Calculated properties

When the Ti_In-O_i complex in bixbyite indium(III) oxide (charge +2, spin 1/2, on the In site with 6 O at a mean 2.19 Å, about C1 symmetry, nucleus: In with 6 O at 2.09 to 2.27 Å, 2.27 Å from the atom with the most spin) is calculated with PBEsol on HSE06 geometries (remark: the isotropic part lacks core polarization), the isotropic part of the ¹¹⁵In hyperfine interaction is -23.9 MHz and the ¹¹⁵In anisotropic HF coupling A_aniso (A∥ = A_iso + 2A_aniso) is 0.53 MHz.
We ran HSE06 hybrid DFT on N on O's site next to a vacancy of In in InGaZnO4 [P2/m] (Ga and Zn ordered in rows, charge -1, spin 1/2, on the In site with 6 O at a mean 2.19 Å and the O site with 1 Ga and 3 In at a mean 2.15 Å, about C1 symmetry, nucleus: In with 5 O at 2.10 to 2.27 Å and 1 N at 2.23 Å, 2.23 Å from the atom with the most spin) (remark: this charge is never the stable one; the isotropic part lacks core polarization) and found that its isotropic part of the ¹¹⁵In hyperfine interaction is -126 MHz and its ¹¹⁵In anisotropic HF coupling A_aniso (A∥ = A_iso + 2A_aniso) is 3.51 MHz.
When In_P in InP (indium(III) phosphide) (charge +2, spin 1, about C3v symmetry, nucleus: In with 4 P at 2.54 to 2.57 Å, 6.49 Å from the atom with the most spin, mean of 6 alike) is calculated with r2SCAN on HSE06 geometries (remark: the ground state is unsure; the isotropic part lacks core polarization; in a test radical the isotropic part was over 25% off the all-electron value), the isotropic part of the ¹¹⁵In hyperfine interaction is 20.7 MHz and the ¹¹⁵In anisotropic HF coupling A_aniso (A∥ = A_iso + 2A_aniso) is 3.50 MHz.
We ran HSE06 hybrid DFT on In on Sn's site next to In on Sn's site in rutile SnO2 [P42/mnm] (charge +1, spin 3/2, about C1 symmetry, nucleus: In with 6 O at 2.07 to 2.30 Å, part of the defect, 2.29 Å from the atom with the most spin) (remark: a lower, rearranged state exists; a state with opposed spins is lower; the ground state is unsure; the isotropic part lacks core polarization) and found that its isotropic part of the ¹¹⁵In hyperfine interaction is -33.7 MHz and its ¹¹⁵In anisotropic HF coupling A_aniso (A∥ = A_iso + 2A_aniso) is -0.71 MHz.
We ran r2SCAN on HSE06 geometries on the In_Hf-Nb_Hf complex in m-hafnia (charge -1, spin 1/2, about C1 symmetry, nucleus: In with 7 O at 2.12 to 2.39 Å, part of the defect, 3.84 Å from the atom with the most spin) (remark: the isotropic part lacks core polarization) and found that its isotropic part of the ¹¹⁵In hyperfine interaction is 138 MHz and its ¹¹⁵In anisotropic HF coupling A_aniso (A∥ = A_iso + 2A_aniso) is 1.80 MHz.
We ran HSE06 hybrid DFT on the Ca_Ga-In_Ga complex in GaN (gallium(III) nitride) (charge 0, spin 1/2, about C1 symmetry, nucleus: In with 4 N at 2.07 to 2.12 Å, part of the defect, 4.89 Å from the atom with the most spin) (remark: the isotropic part lacks core polarization) and found that its isotropic part of the ¹¹⁵In hyperfine interaction is -1.53 MHz and its ¹¹⁵In anisotropic HF coupling A_aniso (A∥ = A_iso + 2A_aniso) is 0.12 MHz.